formula  case  theory  remark  sole stable charge state [e]
α-germanium telluride  substitutional beryllium impurity at the germanium site  DD-RSH-CAM  this method missed its lab check  0.00